Computed values

Ti2AlC MAX phase in P63/mmc, scandium on the titanium site, 25% Sc-doped
functional: LDA
density of states within about 0.4 eV of the Fermi level: 0.534 states/eV per atom